## ordered AlSb₀.₅As₀.₅ (P4̄m2), F replacing Sb (F_Sb), chemically ordered alloy
HSE06 results
d_min(F–Al), q = +2: 1.88 angstrom
fluorine displacement from the lattice site in the +2 charge state: 1.21 angstrom
d_min(F–Al), q = 0: 1.88 angstrom
fluorine displacement from the lattice site in the 0 charge state: 1.44 angstrom